transition-state theory on HSE06-D3(BJ)//r²SCAN+rVV10 predicts that the etch step (*Ge)GeH(OH)2 + H2O(g) → *GeH + GeH(OH)3(g) (H2O breaking the last Ge-Ge back bond) on (111)-oriented germanium in which every top surface atom carries one H atom (simulation box with 1.25 nm² in-plane area) (remark: r2SCAN+rVV10 missed its lab check on barriers) has a log10 of the rate of crossing the barrier in s⁻¹ (from the gas at 1 Torr, per free site, 25 °C) of -19.2, a log10 of the rate of crossing the barrier in s⁻¹ (from the gas at 1 Torr, per free site, 250 °C) of -9.9, a log10 of the rate of crossing the barrier in s⁻¹ (from the gas at 1 Torr, per free site, 600 °C) of -4.8, a log10 of the rate constant of crossing the barrier in s⁻¹ (from the adsorbed state, 25 °C) of -14.7, a log10 of the rate constant of crossing the barrier in s⁻¹ (from the adsorbed state, 250 °C) of -3.0 and a log10 of the rate constant of crossing the barrier in s⁻¹ (from the adsorbed state, 600 °C) of 3.2. r²SCAN+rVV10 predicts that a surface Ga atom (bonded to 3 As, and to S of the adsorbate; 0.6 Å below the adsorbate-free surface's top heavy atom) beside intact adsorbed EtSH on clean (110)-oriented In0.5Ga0.5As surface (surface coverage 0.69 nm⁻²) (remark: the alloy is an ordered stand-in) has a shortest bond length Ga-As of 2.46 Å, a longest bond length Ga-As of 2.47 Å and a bond length Ga-S (to the adsorbate) of 2.50 Å. r2SCAN gives (111) cleavage through a layer of substitutional Ca on Ir sites in cubic Ir (iridium) (space group #225) (Γ_Ca = 3.91 nm⁻² (1 per 4 primitive 2D cells), cell charge q = 0, cleaved between atomic planes spaced by 2.22 Å) (remark: this method missed its lab check) a change in the relaxed work of separation per Ca atom (its segregation energy from the crystal to the new surface, negative if it embrittles) of -2.12 eV and a relative change in the relaxed work of separation (from the pure crystal's) of -26.3 %. ωB97M-V/SMD//B3LYP-D4 predicts that the fifth transition state in the aqueous cleavage of the Si-N bond of Si(NH2)2(OH)-NHSiH3 (a cluster model of silicon nitride) by H3PO4 (3 further explicit waters, etchant at 1 mol/L, associative path; at this point: Si-N breaks) has a Si-N Wiberg bond order (bond to the leaving group) of 0.05, an intrinsic atomic orbital charge on the central Si of 1.83 e and an intrinsic atomic orbital charge on the leaving N of -1.03 e. LAK on r²SCAN geometries predicts that an O atom (bonded to 2 In and 1 Ga; 2.41 Å from the defect) at an O vacancy holding one H (charge +1; as H on metal; the missing O was bonded to 3 In and 1 Zn; nearest metals In at 2.1 Å, In at 2.2 Å, Zn at 2.2 Å, In at 2.4 Å and Ga at 2.9 Å) in amorphous In-Ga-Zn-O (In:Ga:Zn = 3:1:1) (remark: such values missed their lab check; a learned potential made the glass) has a quadrupole coupling C_Q of ¹⁷O of 5.97 MHz. r²SCAN with HSE06 band edges predicts that the N_{i} defect in cubic lanthanum oxide (space group #206) (remark: a lower state may be missing; r2SCAN misplaces the host's 4f levels; the host's gap may be too narrow) has a transition level above valence band (-1/-3) of 3.05 eV and a transition level below conduction band (-1/-3) of 1.87 eV. LAK on r²SCAN geometries gives a Ga atom (bonded to 4 O; 3.65 Å from the defect) at an O vacancy (charge +2; the missing O was bonded to 3 In and 1 Ga; nearest metals In at 2.4 Å, In at 2.4 Å, In at 2.5 Å, Ga at 2.6 Å and Ga at 2.6 Å) in amorphous In-Ga-Zn-O (In:Ga:Zn = 2:3:1) (remark: such values missed their lab check; a learned potential made the glass; includes a lasting rearrangement of the glass) a quadrupole coupling C_Q of ⁷¹Ga of 18.5 MHz. r²SCAN+rVV10 gives the Si_{Se} defect in tetragonal ordered Mg0.5Zn0.5Se (space group #115) (chemically ordered alloy) (remark: this charge state isn't settled) a distance from the Si atom to its nearest neighbour, Se (charge +4) of 2.39 Å, a displacement of the Si atom from the lattice site (charge +4) of 2.32 Å, a distance from the Si atom to its nearest neighbour, Zn (charge +2) of 2.28 Å and a displacement of the Si atom from the lattice site (charge +2) of 1.97 Å. r²SCAN on HSE06 geometries gives the V_{O} defect in zircon (ZrSiO4) (charge +1, spin 1/2, about Cs symmetry, nucleus: O with 1 Si at 1.66 Å and 2 Zr at 2.16 to 2.27 Å, 3.92 Å from the atom with the most spin) (remark: this charge is never the stable one; in a test radical the isotropic part was over 25% off the all-electron value) an isotropic ¹⁷O hyperfine coupling a of -7.57 MHz and an axial ¹⁷O hyperfine coupling b (A∥ = a + 2b) of -1.62 MHz. HSE06 predicts that V_{P}-Mg_{Ga} in GaP (gallium phosphide) (charge -3, spin 1/2, about Cs symmetry, nucleus: P with 4 Ga at 2.33 to 2.43 Å, 2.43 Å from the atom with the most spin, mean of 2 alike) has a net spin on the atom (in its Voronoi cell) of 0.029 electrons, a net s spin on the atom (in its PAW sphere) of 0.003 electrons, a net p spin on the atom (in its PAW sphere) of 0.011 electrons and a net d spin on the atom (in its PAW sphere) of 0.001 electrons. CCSD(T)//ωB97X-D3(BJ) predicts that the gas-phase dissociative ionization e⁻ + VHEt3 → VEt3 + H⁺ + 2 e⁻ (remark: not checked against measurements; some of this molecule's thresholds have a large triples correction) has a thermochemical threshold energy at 0 K of 15.87 eV. PBEsol gives interfacial Bi in the Mo(110)/N-TiN(111) coincidence interface (N-terminated TiN) (one solute per 0.98 nm² of interface, lattice-matched at 14:13 surface cells with a 0.8° twist, mismatch strain of 0.2% and -2.7% taken up by TiN) (remark: not checked against measurements; an idealized interface, with no sites tried inside the TiN) a segregation energy from a substitutional site in bulk Mo (negative if bound) (most stable site) of -0.62 eV. RPBE + harmonic transition-state theory on rescaled r²SCAN geometries and vibrations gives C_{i} migration in cubic TiRu (space group #221) (remark: not checked against measurements) a log10 of the diffusivity in m²/s (100 °C) of -29.4, a log10 of the diffusivity in m²/s (400 °C) of -19.2, a log10 of the diffusivity in m²/s (800 °C) of -14.4, an activation energy of diffusion (Arrhenius slope at 400 °C) of 1.71 eV and a log10 of the diffusion prefactor D0 in m²/s (400 °C) of -6.4. RPBE//rev-vdW-DF2 gives SiH3N(CH3)2/Si-terminated NbSi2(10-12) with an Cl precoverage of 9.1 nm⁻² (slab area 1.53 × 10⁻¹⁴ cm² per cell) (remark: the same calculation in rev-vdW-DF2 missed its lab check on clean surfaces; the surface itself rearranges; an adsorbed state may be short-lived; the layer has a lower arrangement that the search missed; the search may have missed a lower arrangement of the layer; may include a further rebuilding of the surface) an adsorption energy (negative if bound) of 0.30 eV. HSE06 on r²SCAN+rVV10 geometries predicts that zinc-doped ZrO2 in the polar Pca2_1 phase, Zn on 3.12% of cation sites with compensating V_O on 1.56% of O sites (biaxially strained (+2%) (111) film, single Zr31ZnO63 SQS, coherent polarization reversal by exchange of the polar and nonpolar spacer layers) (remark: not checked against measurements) has a switching barrier of 23.9 meV per formula unit. LAK on r²SCAN geometries predicts that a Zn atom (bonded to 4 O; to 5 O without the defect; 3.10 Å from the defect) at an O vacancy with one H 2.4 Å away (charge -1; as H on metal; the missing O was bonded to 1 In, 1 Ga and 2 Zn; the metals nearest to the vacant site are In at 1.7 Å, In at 1.9 Å, Ga at 2.5 Å, In at 2.5 Å and In at 3.4 Å) in amorphous In-Ga-Zn-O (In:Ga:Zn = 3:2:1) (remark: such values missed their lab check; a learned potential made the glass; it may ionize in a larger cell; metals trap two of the electrons, and in HSE06 such forms are almost never as stable as charge +1) has a quadrupole coupling C_Q of ⁶⁷Zn of -19.3 MHz. r²SCAN with HSE06 band edges gives the Sb_{Ga} defect in cubic ordered Ga0.25Al0.75P (space group #215) (chemically ordered alloy) a highest stable charge of 2 e and a lowest stable charge of 0.00 e. PBEsol on HSE06 geometries gives the W_{Hf} defect in ferroelectric orthorhombic hafnium oxide (charge -2, spin 1, about C1 symmetry, nucleus: W with 6 O at 2.09 to 2.32 Å and 1 Hf at 2.88 Å, part of the defect and with the most spin) (remark: transition-metal guests' couplings missed their lab check; this charge is never the stable one; much of the isotropic part may be the PAW potential's error; the PAW potential made test molecules' isotropic parts too large; the electron may be partly the host's own; the orbital term is left out, and may be large; the isotropic part lacks core polarization) an isotropic ¹⁸³W hyperfine coupling a of -80.3 MHz. HISS gives the V_{Ge} defect in alpha-quartz germanium dioxide (space group #152) (overall spin moment 0 μB when the defect charge is -2, 1 μB when it is -3, metastable arrangement when it is -2) (remark: a lower electronic state was found; one charge is never the lowest (negative U); an unsure charge correction; the carrier changes its orbital on the way; one vibration describes it poorly; from an extrapolated curve; such barriers missed their lab check, and real ones can be far lower) a classical capture barrier from the configuration-coordinate curves (electron capture at charge -2) of 0.03 eV. binary-encounter-Bethe (BEB) theory on G0W0 levels//ωB97X-D3(BJ) gives gaseous Mo(CO)5(PF3) (name: pentacarbonyl(trifluorophosphine)molybdenum) (remark: not checked against measurements) an electron-impact ionization rate coefficient (Maxwellian electrons, kT = 2 eV) of 8e-16 m³/s, an electron-impact ionization rate coefficient (Maxwellian electrons, kT = 3 eV) of 5.1e-15 m³/s, an electron-impact ionization rate coefficient (Maxwellian electrons, kT = 5 eV) of 2.9e-14 m³/s and an electron-impact ionization rate coefficient (Maxwellian electrons, kT = 10 eV) of 1.6e-13 m³/s. LAK on r²SCAN geometries predicts that an O atom (bonded to 2 In and 2 Zn; to 1 In and 3 Zn without the defect; 2.86 Å from the defect) at an O vacancy (charge 0; the missing O was bonded to 1 In and 3 Zn; nearest metals Zn at 1.3 Å, Zn at 1.5 Å, Zn at 2.1 Å, In at 2.6 Å and In at 3.4 Å) in amorphous InZnO_x (In/Zn = 1/5) (remark: such values missed their lab check; a learned potential made the glass; includes a lasting rearrangement of the glass) has a quadrupole coupling C_Q of ¹⁷O of 4.64 MHz. rev-vdW-DF2 gives an ordered monolayer of the sulfonic acid C6H6O3S (R-SO3H → RSO3* + H*, R = phenyl, H* on a surface anion) on bare tetragonal SrTiO3(001), TiO2-ended (packing density 3.3 molecules/nm², 1 per supercell) (remark: this kind of calculation missed its lab check; such changes were mostly too negative) a change in work function on coating (the step in the vacuum level, with no band bending) of -1.07 eV. RPBE//rev-vdW-DF2 gives MoOCl4 on N(CH3)2-precovered (3.2 nm⁻²) Si-terminated tetragonal MoSi2(112) (slab area 1.24 × 10⁻¹⁴ cm² per cell) (remark: the same calculation in rev-vdW-DF2 missed its lab check on clean surfaces) an adsorption energy (negative if bound) of -0.28 eV. RPBE predicts that Hf grain-boundary diffusion in the (11-22)[1-100] symmetric tilt GB of HCP Ru (remark: the same calculation in r2SCAN missed its lab check) has a migration barrier of the pair of substitutional Hf and a vacancy on Ru sites (along [1-100]) of 2.37 eV and a migration barrier of the pair of substitutional Hf and a vacancy on Ru sites (along [11-2-3]) of 1.87 eV. HSE06-D3(BJ)//r²SCAN+rVV10 gives the reaction AsH2C(CH3)3(g) + CH3* → AsHC(CH3)3* + CH4(g) (exchange with a surface group; the molecule's H atom bonds to the surface group's C atom, and the rest of the molecule stays on the surface) at a surface Al atom on AlSb (110) surface, otherwise clean (neighbouring Sb site occupied by H, cell area 1.61 nm²) (remark: not checked against measurements) an activation barrier (from the adsorbed state) of 1.28 eV, a transition-state energy (relative to the separated reactants) of -0.25 eV and a reverse barrier (from the adsorbed products) of 1.06 eV. HSE06 on r²SCAN+rVV10 geometries gives 2H-MoSe2 (P63/mmc) with Cl on 6.25% of the Se sites (2.0×10²¹ cm⁻³) (bulk layered crystal, periodic array of neutral dopants, at the undoped r2SCAN+rVV10 lattice, site symmetry 3m, no spin-orbit coupling) (remark: not checked against measurements; another form is close in energy, and other methods may prefer it; its carriers are neither clearly free nor bound) a shift of the valence band edge on doping (aligned at the host's cores) of -0.075 eV, a spectral weight kept by the valence band edge of 96 % and a share of the valence band edge on Cl of 0.5 %. LC-ωPBE-D3(BJ)/SMD//B3LYP-D4 predicts that Si-Si bond cleavage in SiF3-Si(OH)3 (a cluster model of silicon) by F⁻ in aqueous solution (associative pathway, 3 additional explicit waters, etchant concentration 1 mol/L) (remark: this method missed its lab check; the change with temperature is unreliable) has a log10 of the Eyring rate per bond in s⁻¹ (80 °C, 1 mol/L of etchant) of -4.4. HSE06 gives Li_{Zn}-Li_{Zn} in ZnO (zinc oxide) (most favourable atomic arrangement for each defect charge) (remark: not checked against measurements) a change in formation energy at a hydrostatic volume change of -1.5% (charge -1, Fermi level at the valence band top) of -50 meV, a change in formation energy at a hydrostatic volume change of +1.5% (charge -1, Fermi level at the valence band top) of 32 meV, a change in formation energy at -2% biaxial strain in the (001) plane (charge -1, Fermi level at the valence band top) of -113 meV, a change in formation energy at +2% biaxial strain in the (001) plane (charge -1, Fermi level at the valence band top) of 35 meV, a change in formation energy at -1% strain under uniaxial stress along [100] in the most favourable orientation (charge -1, Fermi level at the valence band top) of -33 meV and a change in formation energy at +1% strain under uniaxial stress along [100] in the most favourable orientation (charge -1, Fermi level at the valence band top) of -9 meV. r2SCAN gives a Ga atom (bonded to 4 O; 2.96 Å from the defect) at an O vacancy holding one H (charge -1; as H on metal; the missing O was bonded to 1 In and 2 Zn; nearest metals Zn at 1.8 Å, In at 1.9 Å, Zn at 1.9 Å, In at 3.1 Å and Ga at 3.5 Å) in amorphous In-Ga-Zn-O (In:Ga:Zn = 3:1:2) (remark: such values missed their lab check; a learned potential made the glass; it may ionize in a larger cell; metals trap two of the electrons, and in HSE06 such forms are almost never as stable as charge +1) a quadrupole coupling C_Q of ⁷¹Ga of 6.0 MHz and a field-gradient asymmetry η of 0.66. r²SCAN+rVV10 gives polar orthorhombic (Pca21) ZrO2 with Eu on 6.25% of the cation sites and compensating vacancies on 1.56% of the O sites (stress-free, one quasi-random Zr30Eu2O63 cell) (remark: not checked against measurements) a lattice constant a of 5.278 Å, a lattice constant b of 5.090 Å and a lattice constant c of 5.127 Å. ωB97M-V/C-PCM//B3LYP-D4 gives the aqueous reaction NH2OH + H14Si9 (SMILES [SiH2]1[SiH]2[SiH2][SiH]3[SiH2][SiH]1[SiH2][SiH]3[SiH2]2) → H15NOSi9 (SMILES NO[Si]12[SiH2][SiH]3[SiH2][SiH]([SiH2][SiH]1[SiH2]3)[SiH2]2) + H2 (undissociated molecules at 1 mol/L in pure water, no explicit solvent) (remark: checked against only a few measurements) a Gibbs energy of reaction at 25 °C of -35.3 kJ/mol. HSE06 gives N_{O}-La_{Zr} in ordered Hf0.5Zr0.5O2 (space group #7) (polar orthorhombic phase, Hf and Zr in alternate (001) planes, charge +1, spin 1/2, on the O site with 2 Hf and 2 Zr at a mean 2.19 Å, about C1 symmetry, nucleus: La with 7 O at 2.26 to 2.73 Å and 1 N at 2.67 Å, part of the defect, 2.67 Å from the atom with the most spin) (remark: the isotropic part lacks core polarization) an isotropic ¹³⁹La hyperfine coupling a of -9.02 MHz and an axial ¹³⁹La hyperfine coupling b (A∥ = a + 2b) of -2.47 MHz.